Calculated properties

We ran PBEsol ΔSCF on r2SCAN geometries on the carbon-titanium pair (C_N–Ti_Al) in w-AlN (charge 0, atom: C with 1 Ti at 1.90 Å and 3 Al at 1.94 Å, part of the defect) (remark: such values missed their lab check) and found that its ΔE_B(C 1s) relative to C_N (q = -1) is 1.22 eV.
When the etch step (*Si)CH3 + H(g) → *Si• + CH4(g) (H• breaking the last C-Si back bond, from the C side; once the site has reacted with 2 H2) on hydrogen-terminated 4H-SiC(0001̄) with one C-H bond per top-layer C atom (computational cell spanning 0.98 nm² in the surface plane) is calculated with r2SCAN+rVV10 (remark: on the hexagonally stacked one of this polytype's two terraces), the HOMO level of the slab before the etch step (E_vac = 0) is -4.30 eV, the pre-reaction lowest unoccupied energy level of the slab with respect to vacuum is -1.42 eV and the change in surface-normal dipole per cell at the TS vs. the pre-reaction surface (outward positive) is -0.31 e Å.
We ran PBEsol with a finer k-mesh on r2SCAN+rVV10 geometries on a shorted capacitor of tetragonal (P4mm) BaTiO3 (001) between Pt(001) electrodes (17 cation planes thick, ending in BaO, fcc Pt strained to fit the film, abrupt single-domain model, with La in place of all the outermost cations at its top interface, polarized away from the top interface, reached by spontaneous reversal from the opposite polarity) (remark: the same calculation in HSE06 missed its lab check) and found that its Φ_n (P pointing away from the interface) is 0.85 eV, its E_C − E_F at the interface that the polarisation points towards is 0.98 eV, its p-type SBH (polarization away from the interface) is 0.98 eV and its hole barrier height for polarization directed toward the interface is 0.85 eV.
We ran r2SCAN+rVV10 on the reaction Zr(tfac)4* → Zr vacancy + Zr(tfac)4(g) (tfac = trifluoroacetylacetonate) at a top Zr atom (originally bonded to 6 F) on β-ZrF4(100) (1.54 nm² cell) (remark: not checked against measurements; a state may be metastable; crowded by its periodic images) and found that its E_des(etch product) is 3.22 eV.
When water-induced Si–O bond scission in aqueous Si(OSiH₃)F₂-OSiH₃ (a molecular model of SiO₂) (+6 explicit H2O, pure H2O, associative) is calculated with PBE0-D3(BJ)/SMD//B3LYP-D4 (remark: this method missed its lab check; in ωB97M-V/SMD it lies below a neighboring minimum, so is no barrier from that side), the ΔG(TS2, 2 H transfers) vs. separated reactants at 25 °C is 21.7 kJ mol⁻¹.
When rutile TiO2 with 1 Bi for Ti and 1 interstitial H in 16 formula units (lowest arrangement found, stress-free, space group P1, the ideal rutile cell's axes a ≤ b, single domain at 0 K and fixed strain) is calculated with r2SCAN+rVV10 with PBEsol's Born charges and ε∞ (remark: this method missed its lab check; the rutile cell can't hold a distortion that may lower it; a very soft mode makes the permittivity uncertain along one axis; functionals disagree on how polar it is; the cell is polar, so this may be a frozen ferroelectric's response; undoped rutile TiO2 comes out much too soft), the lowest principal static k-value is 154, the middle eigenvalue of ε_static is 321 and the largest eigenvalue of the static dielectric tensor is 510.
We ran rev-vdW-DF2 on RuCl₂(CO)₃ adsorbed on Ru(0001) with a precoverage of 7.9 CO nm⁻² (1.02 nm² of surface per periodic cell) and found that its net adsorbate charge (Bader partitioning of the electron density) is -0.81 e, its ΔWF on adsorption is -0.14 eV and its harmonic ν_max of the adsorbate is 2058 1/cm.
When Sb on Ge's site next to Si on Ge's site in rutile GeO2 [P42/mnm] (charge +1, C2v symmetry, atom: the defect's Si, with 6 O as neighbours) is calculated with PBEsol at r2SCAN's lattice, the largest wavenumber from the one-atom partial Hessian (rest of the lattice frozen) is 590 1/cm.
We ran DFT (r2SCAN) on an O atom (bonded to 3 Ga; 2.68 Å from the defect) (the higher in shift of 2 such) at an O vacancy with one H 2.5 Å away (charge -1; as H on metal; the missing O was bonded to 3 Ga; the metals nearest to the vacant site are Ga at 1.1 Å, Ga at 1.6 Å, Ga at 2.5 Å, Ga at 3.1 Å and Ga at 3.4 Å) in a-Ga₂O₃ (remark: not checked against measurements; a learned potential made the glass; metals trap two of the electrons; without the cell's charged background, about 0.2 eV higher per unit of positive charge; with the core hole its sign may differ) and found that its initial-state contribution to the O 1s binding energy shift from the average over O atoms in the defect-free film is -0.35 eV and its defect-induced initial-state shift in the O 1s binding energy of the same atom is -0.02 eV.
We ran r2SCAN+rVV10 on the reaction Ti-O + NH3 → Ti-NH2 + H-O of one molecule with one Ti-O bond in amorphous TiSi2O6 (at one 2.18 Å bond picked for a low product, with the attacked Ti bonded to 6 O, and the leaving O to 3 Ti at angles of 92° and 98° to the bond, at the transition state) (remark: a learned potential made the glass; other bonds change too) and found that its net atomic charge on the attacked Ti (Bader) is 2.31 e, its atoms-in-molecules (AIM) net charge of the leaving oxygen is -1.16 e, its Bader charge q of the N from the incoming molecule is -1.38 e and its Bader effective charge of the H atom that undergoes transfer is 0.54 e.
When a slab model of the monoclinic ZrO₂ (1̄11) surface (P21/c, free-standing, 6 cation layers) (with 2 H2O taken up on each face, doped with 1 La for Zr and 1 interstitial H per 44 Å² cell, dopants in the middle layers) is calculated with LDA on r2SCAN+rVV10 geometries (remark: not checked against measurements), the solution energy relative to hexagonal La₂O₃, H₂O and monoclinic ZrO₂ is 0.421 eV per La.
We ran PBE0-D3(BJ)/SMD//B3LYP-D4 on aqueous Sn–N bond cleavage by H2O in SnF₃-NHSn(OH)₃ (oxidized Sn nitride surface cluster) (neat H₂O, hydrolytic route, 3 added explicit H₂O) (remark: this method missed its lab check; the metal has fewer neighbors than in many solids, so may react far more easily than its film; the metal may hold too few waters; ωB97M-V's barriers on metals are below measured ones; forms with a further bridge, which can be much lower, were left out) and found that its Gibbs energy of activation at 25 °C taken as the largest increase from the reactants or any preceding minimum is 85.6 kJ mol⁻¹ and its base-10 logarithm of the per-bond Eyring rate (s⁻¹) in neat water at 25 °C is -2.2.
When the boron-nitrogen pair (B_Ga–Nᵢ) in wurtzite GaN (charge +3, Cs symmetry, local vibrational mode: the 3rd highest of 13) is calculated with DFT (r2SCAN), the KE(defect N)/KE(mode) is 0.63, the fractional contribution to the mode kinetic energy from the greater contributor of 2 nitrogen atoms 1.32 Å from the defect's nitrogen is 0.18, the fraction of the mode's kinetic energy on an N atom 1.32 Å from the defect N (smaller fraction of 2 such atoms) is 0.16 and the inclination to the c axis of the motion of the nitrogen atom in the defect is 90 °.
When La-doped tetragonal (P42/nmc) Hf₀.₂₅Zr₀.₇₅O₂ with La on 12.5% of cation sites and compensating vacancies on 3.12% of O sites (fully relaxed Zr₂₁Hf₇La₄O₆₂ supercell, one special quasi-random structure) is calculated with hybrid DFT (HSE06) (remark: the same calculation in r2SCAN+rVV10 missed its lab check; the tetragonal cell is distorted, and is tetragonal only on average), the average low-frequency dielectric constant at constant strain is 40.7, the smallest principal component of the clamped static dielectric tensor is 29.9, the intermediate principal component of the static permittivity tensor (clamped) is 36.9 and the largest principal static relative permittivity ε^S is 55.4.
We ran harmonic transition-state theory on rev-vdW-DF2 on the reaction Zr(C2H5)Cp2Cl* → Zr(C2H4)Cp2Cl* + H* on Al-terminated D023-ZrAl3(110) (remark: this method missed its lab check on barriers) and found that its log10 of the rate constant of the forward reaction in s⁻¹ at 200 °C is 3.6, its log10 of the rate constant of the forward reaction in s⁻¹ at 300 °C is 5.0, its log10 of the rate constant of the forward reaction in s⁻¹ at 400 °C is 6.1 and its log₁₀(k_−1/s⁻¹), reverse step, per site with θ = 1 for each reacting adsorbate, T = 300 °C is 4.0.
When the reaction Rh(acac)(CO)2* → Rh(CH3C(O)CHC(CH2)O)(CO)2* + H* on Rh(211) precovered with 4.5 Si per nm² (1.78 nm² cell, acac: acetylacetonate) is calculated with harmonic transition-state theory on RPBE//rev-vdW-DF2 (remark: may be too fast, as any rise to the separated fragments isn't counted), the log10 of the rate constant of the forward reaction in s⁻¹ at 200 °C is 5.5, the log10 of the rate constant of the forward reaction in s⁻¹ at 300 °C is 6.8, the log10 of the rate constant of the forward reaction in s⁻¹ at 400 °C is 7.7 and the log₁₀ of the surface reaction probability per collision from the gas phase at 300 °C is -6.4.
We ran r2SCAN + transition-state theory on the O-site Cl dopant in amorphous InGaZnO (In/Ga/Zn = 2/1/2) (mean of the values at the individual sites) (remark: a learned potential made the glass; not checked against measurements; a lower hop is often missed; one hop doesn't show how mobile it is) and found that its log10 of the Cl hopping rate in s⁻¹ over the lowest barrier, charge state +1, at 100 °C is -6.4, its log10 of the Cl hopping rate in s⁻¹ over the lowest barrier, charge state +1, at 250 °C is -1.0 and its log10 of the Cl hopping rate in s⁻¹ over the lowest barrier, charge state +1, at 400 °C is 2.0.
We ran DFT (r2SCAN) on the magnesium-vacancy pair (Mg_Zn–V_In) in InGaZnO₄ [No. 10] (cation-ordered model, 6-fold O-coordinated In site, mean neighbour distance 2.19 Å, spin moment 2 μB at charge -1 and 1 μB at charge -2) (remark: the same atoms are lower as another defect) and found that its offset ΔQ of the potential energy curve minima for charge states -1 and -2 is 2.08 amu^½ Å and its peak atomic displacement for the -1/-2 charge-state pair is 0.11 angstrom.
We ran ωB97M-V//ωB97X-D3(BJ) on the gas-phase oxidative addition CuCp + SiH2Cl2 → Cu(SiH2Cl)CpCl and found that its Eckart tunneling coefficient of the highest-lying transition state at 100 °C is 1, its Eckart tunneling coefficient of the highest-lying transition state at 200 °C is 1, its Eckart tunneling coefficient of the highest-lying transition state at 300 °C is 1 and its Eckart tunneling coefficient of the highest-lying transition state at 400 °C is 1.
When cleavage on the (111) plane of CuPd [Pm-3m] (cut between atomic planes 0.86 Å apart, with Cu outermost on one side and Pd on the other) is calculated with DFT (r2SCAN), the rigid decohesion energy at an opening of 0.15 Å is 0.105 J/m2, the rigid decohesion energy at an opening of 0.3 Å is 0.350 J/m2, the rigid decohesion energy at an opening of 0.45 Å is 0.664 J/m2, the rigid decohesion energy at an opening of 0.6 Å is 1.002 J/m2, the rigid decohesion energy at an opening of 0.8 Å is 1.452 J/m2 and the rigid decohesion energy at an opening of 1.05 Å is 1.971 J/m2.
We ran DFT (r2SCAN) on the 13 O atoms (those within 4 Å of the defect) at an O vacancy (charge 0; the missing O was bonded to 3 In and 1 Zn; nearest metals In at 1.9 Å, Zn at 1.9 Å, In at 2.1 Å, In at 3.2 Å and Zn at 3.5 Å) in amorphous phase of In-Ga-Zn-O with 3:2:1 cation stoichiometry (remark: not checked against measurements; a learned potential made the glass; it may ionize in a larger cell) and found that its average initial-state O 1s BE shift vs. the same atoms in the defect-free cell is 0.01 eV.
When the vapor-phase conversion of Rh(CH₂CHCH₂)(CO) into RhH(CH₂CHCH₂)(CH₃O)(CO) via CH₃OH oxidative addition is calculated with PW6B95-D3(BJ)//ωB97X-D3(BJ) (remark: the same calculation in ωB97M-V missed its lab check on activation energies), the ΔH‡(298 K) relative to separated reactants on the singlet surface is 50.2 kJ mol⁻¹.
When an O atom (bonded to 1 In and 2 Ga; 3.85 Å from the defect) at an O vacancy (charge +2; the missing O was bonded to 2 Ga and 1 Zn; nearest metals Zn at 2.0 Å, Ga at 2.3 Å, Ga at 2.6 Å, In at 3.0 Å and Ga at 3.7 Å) in amorphous phase of In-Ga-Zn-O with 1:4:1 cation stoichiometry is calculated with DFT (r2SCAN) (remark: not checked against measurements; a learned potential made the glass; includes a lasting rearrangement of the glass; without the cell's charged background, about 0.2 eV higher per unit of positive charge; with the core hole its sign may differ), the initial-state contribution to the O 1s binding energy shift from the average over O atoms in the defect-free film is -0.14 eV and the defect-induced initial-state shift in the O 1s binding energy of the same atom is 0.26 eV.
When a C atom (in a molecule with no bond to the surface; bonded to 2 H, C and S) of intact adsorbed HexSH on hydroxylated α-Al₂O₃(0001) termination with 15.3 μ-OH/nm² (areal coverage of 0.73 per square nanometer) is calculated with PBEsol ΔSCF on r2SCAN+rVV10 geometries (remark: its lab check passed, but had no case like this), the E_B(C 1s) (adsorbate-free surface E_vac = 0, calibrated to one experimental line) is 290.03 eV.